Relaxed structures from a DFT study of acetylacetone (enol) adsorbed on bare TaC(100)

They can include metastable forms and reference structures, such as a clean host or a free molecule. Learned potentials proposed many of the starting structures, and made any amorphous part.

A slab (C57H8O2Ta52), relaxed in r2SCAN+rVV10 with the first 52 atoms held:
119
Lattice="11.3545 0 0 0 11.3545 0 0 0 28" pbc="T T F"
C 0 0 5
Ta 2.184 0.437 5
C 4.367 0.873 5
Ta 6.551 1.31 5
C 8.734 1.747 5
Ta 10.918 2.184 5
C 1.747 2.62 5
Ta 3.93 3.057 5
C 6.114 3.494 5
Ta 8.298 3.93 5
C 10.481 4.367 5
Ta 1.31 4.804 5
C 3.494 5.241 5
Ta 5.677 5.677 5
C 7.861 6.114 5
Ta 10.044 6.551 5
C 0.873 6.987 5
Ta 3.057 7.424 5
C 5.241 7.861 5
Ta 7.424 8.298 5
C 9.608 8.734 5
Ta 0.437 9.171 5
C 2.62 9.608 5
Ta 4.804 10.044 5
C 6.987 10.481 5
Ta 9.171 10.918 5
Ta 0 0 7.227
C 2.184 0.437 7.227
Ta 4.367 0.873 7.227
C 6.551 1.31 7.227
Ta 8.734 1.747 7.227
C 10.918 2.184 7.227
Ta 1.747 2.62 7.227
C 3.93 3.057 7.227
Ta 6.114 3.494 7.227
C 8.298 3.93 7.227
Ta 10.481 4.367 7.227
C 1.31 4.804 7.227
Ta 3.494 5.241 7.227
C 5.677 5.677 7.227
Ta 7.861 6.114 7.227
C 10.044 6.551 7.227
Ta 0.873 6.987 7.227
C 3.057 7.424 7.227
Ta 5.241 7.861 7.227
C 7.424 8.298 7.227
Ta 9.608 8.734 7.227
C 0.437 9.171 7.227
Ta 2.62 9.608 7.227
C 4.804 10.044 7.227
Ta 6.987 10.481 7.227
C 9.171 10.918 7.227
Ta 2.165 0.392 9.421
Ta 6.549 1.318 9.387
Ta 10.921 2.164 9.388
Ta 3.933 3.049 9.383
Ta 8.291 3.94 9.384
Ta 1.306 4.814 9.39
Ta 5.678 5.67 9.389
Ta 10.048 6.594 9.417
Ta 3.031 7.458 9.412
Ta 7.448 8.302 9.388
Ta 0.435 9.173 9.406
Ta 4.779 10.04 9.389
Ta 9.2 10.886 9.415
C 4.359 0.868 9.482
C 8.735 1.742 9.476
C 1.746 2.614 9.479
C 6.112 3.494 9.474
C 10.479 4.37 9.478
C 3.489 5.245 9.476
C 7.864 6.119 9.484
C 0.871 6.99 9.469
C 5.24 7.86 9.474
C 9.613 8.738 9.472
C 2.618 9.606 9.479
C 6.988 10.481 9.477
C 11.352 11.35 9.471
Ta 4.366 0.874 11.543
Ta 8.722 1.755 11.534
Ta 1.745 2.624 11.537
Ta 6.112 3.495 11.538
Ta 10.477 4.363 11.534
Ta 3.496 5.232 11.532
Ta 7.863 6.115 11.548
Ta 5.244 7.853 11.532
C 0.461 9.157 11.508
Ta 6.986 10.485 11.535
Ta 11.339 0.016 11.629
Ta 0.867 6.98 11.586
C 2.18 0.438 11.729
C 6.547 1.309 11.721
C 10.911 2.181 11.719
C 3.928 3.053 11.716
C 8.294 3.934 11.719
C 1.31 4.802 11.725
C 5.673 5.678 11.724
C 10.04 6.548 11.728
C 3.065 7.409 11.675
C 7.427 8.304 11.73
Ta 9.615 8.74 11.686
Ta 2.624 9.603 11.723
C 4.805 10.041 11.704
C 9.151 10.931 11.677
O 2.206 9.386 13.742
O 11.196 10.599 13.729
C 10.512 9.244 13.804
H 0.781 10.43 13.968
C 0.166 8.213 14.181
C 1.536 8.304 14.201
H 3.284 7.077 14.33
H 8.749 10.188 14.607
H 11.1 7.335 14.662
C 2.396 7.31 14.922
C 9.445 9.392 14.878
H 8.877 8.462 14.967
H 1.857 6.39 15.147
H 2.738 7.757 15.86
H 9.876 9.629 15.858

A slab (C57H8O2Ta52), relaxed in r2SCAN+rVV10 with the first 52 atoms held:
119
Lattice="11.3545 0 0 0 11.3545 0 0 0 28" pbc="T T F"
C 0 0 5
Ta 2.184 0.437 5
C 4.367 0.873 5
Ta 6.551 1.31 5
C 8.734 1.747 5
Ta 10.918 2.184 5
C 1.747 2.62 5
Ta 3.93 3.057 5
C 6.114 3.494 5
Ta 8.298 3.93 5
C 10.481 4.367 5
Ta 1.31 4.804 5
C 3.494 5.241 5
Ta 5.677 5.677 5
C 7.861 6.114 5
Ta 10.044 6.551 5
C 0.873 6.987 5
Ta 3.057 7.424 5
C 5.241 7.861 5
Ta 7.424 8.298 5
C 9.608 8.734 5
Ta 0.437 9.171 5
C 2.62 9.608 5
Ta 4.804 10.044 5
C 6.987 10.481 5
Ta 9.171 10.918 5
Ta 0 0 7.227
C 2.184 0.437 7.227
Ta 4.367 0.873 7.227
C 6.551 1.31 7.227
Ta 8.734 1.747 7.227
C 10.918 2.184 7.227
Ta 1.747 2.62 7.227
C 3.93 3.057 7.227
Ta 6.114 3.494 7.227
C 8.298 3.93 7.227
Ta 10.481 4.367 7.227
C 1.31 4.804 7.227
Ta 3.494 5.241 7.227
C 5.677 5.677 7.227
Ta 7.861 6.114 7.227
C 10.044 6.551 7.227
Ta 0.873 6.987 7.227
C 3.057 7.424 7.227
Ta 5.241 7.861 7.227
C 7.424 8.298 7.227
Ta 9.608 8.734 7.227
C 0.437 9.171 7.227
Ta 2.62 9.608 7.227
C 4.804 10.044 7.227
Ta 6.987 10.481 7.227
C 9.171 10.918 7.227
Ta 2.214 0.443 9.412
Ta 6.512 1.329 9.421
Ta 10.92 2.185 9.379
Ta 3.954 3.032 9.411
Ta 8.279 3.929 9.399
Ta 1.308 4.808 9.385
Ta 5.684 5.647 9.407
Ta 10.046 6.553 9.388
Ta 3.056 7.431 9.383
Ta 7.426 8.291 9.384
Ta 0.433 9.169 9.387
Ta 4.796 10.078 9.396
Ta 9.17 10.913 9.383
C 0.005 0.004 9.473
C 4.366 0.875 9.468
C 8.728 1.744 9.476
C 1.75 2.623 9.474
C 6.116 3.491 9.454
C 10.476 4.365 9.476
C 3.495 5.237 9.472
C 7.861 6.114 9.478
C 0.875 6.988 9.475
C 5.24 7.863 9.475
C 9.606 8.735 9.474
C 2.619 9.607 9.477
C 6.985 10.484 9.478
Ta 0.001 0.001 11.532
Ta 8.742 1.741 11.534
Ta 1.738 2.632 11.537
Ta 10.478 4.367 11.537
Ta 3.484 5.248 11.53
Ta 7.867 6.122 11.54
Ta 0.869 6.985 11.537
Ta 5.241 7.858 11.534
Ta 9.611 8.737 11.537
Ta 2.613 9.597 11.539
Ta 6.994 10.475 11.537
Ta 4.355 0.862 11.648
Ta 6.117 3.509 11.589
C 2.175 0.437 11.713
C 6.566 1.302 11.684
C 10.917 2.184 11.718
C 3.918 3.068 11.658
C 8.304 3.93 11.712
C 1.31 4.806 11.723
C 5.674 5.682 11.723
C 10.044 6.551 11.722
C 3.055 7.426 11.717
C 7.424 8.296 11.718
C 0.435 9.172 11.722
C 4.806 10.035 11.702
C 9.171 10.916 11.716
O 4.503 1.047 13.852
H 5.645 2.146 13.851
O 5.955 3.106 13.973
H 2.038 0.271 14.306
H 5.538 5.696 14.298
C 3.627 1.644 14.615
C 4.969 3.695 14.704
C 3.836 2.976 15.022
C 2.496 0.828 15.129
C 5.282 5.063 15.157
H 1.744 1.435 15.631
H 3.097 3.448 15.654
H 4.44 5.5 15.691
H 2.884 0.086 15.836
H 6.159 5.051 15.812

A slab (C57H8O2Ta52), relaxed in rev-vdW-DF2 with the first 52 atoms held:
119
Lattice="11.3795 0 0 0 11.3795 0 0 0 28.0616" pbc="T T F"
C 0 0 5.011
Ta 2.189 0.438 5.011
C 4.377 0.875 5.011
Ta 6.565 1.313 5.011
C 8.753 1.751 5.011
Ta 10.942 2.189 5.011
C 1.751 2.626 5.011
Ta 3.939 3.064 5.011
C 6.128 3.502 5.011
Ta 8.316 3.939 5.011
C 10.504 4.377 5.011
Ta 1.313 4.815 5.011
C 3.502 5.253 5.011
Ta 5.69 5.69 5.011
C 7.878 6.128 5.011
Ta 10.066 6.565 5.011
C 0.875 7.002 5.011
Ta 3.064 7.44 5.011
C 5.253 7.878 5.011
Ta 7.44 8.316 5.011
C 9.629 8.753 5.011
Ta 0.438 9.191 5.011
C 2.626 9.629 5.011
Ta 4.815 10.066 5.011
C 7.002 10.504 5.011
Ta 9.191 10.942 5.011
Ta 0 0 7.243
C 2.189 0.438 7.243
Ta 4.377 0.875 7.243
C 6.565 1.313 7.243
Ta 8.753 1.751 7.243
C 10.942 2.189 7.243
Ta 1.751 2.626 7.243
C 3.939 3.064 7.243
Ta 6.128 3.502 7.243
C 8.316 3.939 7.243
Ta 10.504 4.377 7.243
C 1.313 4.815 7.243
Ta 3.502 5.253 7.243
C 5.69 5.69 7.243
Ta 7.878 6.128 7.243
C 10.066 6.565 7.243
Ta 0.875 7.002 7.243
C 3.064 7.44 7.243
Ta 5.253 7.878 7.243
C 7.44 8.316 7.243
Ta 9.629 8.753 7.243
C 0.438 9.191 7.243
Ta 2.626 9.629 7.243
C 4.815 10.066 7.243
Ta 7.002 10.504 7.243
C 9.191 10.942 7.243
Ta 2.171 0.396 9.442
Ta 6.564 1.319 9.411
Ta 10.945 2.17 9.413
Ta 3.941 3.057 9.408
Ta 8.311 3.947 9.408
Ta 1.308 4.825 9.415
Ta 5.69 5.684 9.412
Ta 10.071 6.604 9.437
Ta 3.04 7.471 9.434
Ta 7.463 8.32 9.413
Ta 0.435 9.192 9.426
Ta 4.791 10.062 9.414
Ta 9.218 10.914 9.437
C 4.369 0.87 9.502
C 8.754 1.746 9.497
C 1.749 2.621 9.5
C 6.126 3.501 9.495
C 10.502 4.38 9.499
C 3.497 5.256 9.496
C 7.881 6.131 9.504
C 0.873 7.005 9.487
C 5.252 7.877 9.495
C 9.634 8.757 9.489
C 2.623 9.627 9.495
C 7.003 10.504 9.497
C 11.377 11.375 9.488
C 0.46 9.178 11.538
Ta 4.377 0.876 11.572
Ta 8.742 1.758 11.564
Ta 1.75 2.63 11.567
Ta 6.126 3.502 11.567
Ta 10.5 4.373 11.565
Ta 3.504 5.243 11.561
Ta 7.88 6.128 11.576
Ta 0.869 6.997 11.614
Ta 5.257 7.871 11.561
Ta 7.001 10.507 11.564
Ta 11.364 0.014 11.653
C 6.562 1.312 11.743
C 10.935 2.186 11.743
C 3.937 3.06 11.74
C 8.313 3.942 11.743
C 1.312 4.813 11.749
C 5.687 5.69 11.745
C 3.072 7.425 11.702
Ta 9.636 8.758 11.702
Ta 2.631 9.624 11.735
C 4.816 10.063 11.729
C 9.172 10.955 11.705
C 2.185 0.439 11.752
C 10.062 6.562 11.751
C 7.444 8.322 11.755
C 10.54 9.263 13.832
O 2.205 9.409 13.776
O 11.235 10.616 13.762
H 0.815 10.426 13.976
C 0.162 8.217 14.195
C 1.539 8.307 14.221
H 3.307 7.087 14.364
H 8.769 10.215 14.642
H 11.113 7.329 14.669
C 2.4 7.312 14.947
C 9.47 9.411 14.91
H 8.897 8.476 15.002
H 1.861 6.379 15.158
H 2.728 7.755 15.902
H 9.909 9.65 15.897

A slab (C57H8O2Ta52), relaxed in vdW-DF2 with the first 52 atoms held:
119
Lattice="11.6168 0 0 0 11.6168 0 0 0 28.6468" pbc="T T F"
C 0 0 5.116
Ta 2.235 0.447 5.116
C 4.468 0.893 5.116
Ta 6.702 1.34 5.116
C 8.936 1.787 5.116
Ta 11.17 2.235 5.116
C 1.787 2.68 5.116
Ta 4.021 3.128 5.116
C 6.255 3.575 5.116
Ta 8.49 4.021 5.116
C 10.723 4.468 5.116
Ta 1.34 4.915 5.116
C 3.575 5.362 5.116
Ta 5.808 5.808 5.116
C 8.043 6.255 5.116
Ta 10.276 6.702 5.116
C 0.893 7.148 5.116
Ta 3.128 7.596 5.116
C 5.362 8.043 5.116
Ta 7.596 8.49 5.116
C 9.83 8.936 5.116
Ta 0.447 9.383 5.116
C 2.68 9.83 5.116
Ta 4.915 10.276 5.116
C 7.148 10.723 5.116
Ta 9.383 11.17 5.116
Ta 0 0 7.394
C 2.235 0.447 7.394
Ta 4.468 0.893 7.394
C 6.702 1.34 7.394
Ta 8.936 1.787 7.394
C 11.17 2.235 7.394
Ta 1.787 2.68 7.394
C 4.021 3.128 7.394
Ta 6.255 3.575 7.394
C 8.49 4.021 7.394
Ta 10.723 4.468 7.394
C 1.34 4.915 7.394
Ta 3.575 5.362 7.394
C 5.808 5.808 7.394
Ta 8.043 6.255 7.394
C 10.276 6.702 7.394
Ta 0.893 7.148 7.394
C 3.128 7.596 7.394
Ta 5.362 8.043 7.394
C 7.596 8.49 7.394
Ta 9.83 8.936 7.394
C 0.447 9.383 7.394
Ta 2.68 9.83 7.394
C 4.915 10.276 7.394
Ta 7.148 10.723 7.394
C 9.383 11.17 7.394
Ta 2.214 0.385 9.633
Ta 6.699 1.351 9.593
Ta 11.174 2.209 9.594
Ta 4.028 3.116 9.589
Ta 8.48 4.035 9.591
Ta 1.337 4.916 9.591
Ta 5.814 5.799 9.597
Ta 10.265 6.761 9.62
Ta 3.108 7.653 9.619
Ta 7.63 8.495 9.603
Ta 0.447 9.393 9.64
Ta 4.876 10.268 9.602
Ta 9.421 11.123 9.633
C 11.614 -0.001 9.698
C 4.459 0.886 9.724
C 8.934 1.783 9.712
C 1.788 2.673 9.719
C 6.254 3.575 9.715
C 10.721 4.471 9.715
C 3.571 5.367 9.711
C 8.046 6.262 9.729
C 0.892 7.146 9.697
C 5.366 8.042 9.716
C 9.836 8.941 9.704
C 2.678 9.828 9.716
C 7.148 10.725 9.715
Ta 4.467 0.892 11.822
Ta 8.912 1.8 11.804
Ta 1.793 2.693 11.811
Ta 6.251 3.577 11.817
Ta 10.718 4.456 11.806
Ta 3.581 5.353 11.801
Ta 8.049 6.258 11.831
Ta 0.89 7.114 11.821
Ta 5.367 8.035 11.81
C 0.468 9.355 11.784
Ta 7.147 10.727 11.808
Ta 11.595 0.048 11.9
C 3.133 7.578 11.948
C 9.36 11.184 11.933
C 2.228 0.447 11.99
C 6.699 1.34 11.987
C 11.162 2.233 11.988
C 4.019 3.125 11.984
C 8.486 4.027 11.986
C 1.342 4.91 11.983
C 5.806 5.811 11.988
C 10.28 6.705 12.002
C 7.604 8.499 12.005
Ta 9.854 8.946 11.99
C 4.91 10.274 11.976
Ta 2.675 9.823 12.055
O 2.244 9.641 14.071
O 11.385 10.95 14.058
C 10.72 9.512 14.202
H 0.667 10.876 14.439
C 0.155 8.563 14.691
C 1.526 8.63 14.674
H 3.196 7.272 14.816
H 8.905 10.468 14.927
H 11.36 7.723 15.244
C 9.621 9.714 15.257
H 9.08 8.774 15.405
C 2.396 7.663 15.451
H 1.817 6.829 15.851
H 10.033 10.03 16.225
H 2.873 8.19 16.283
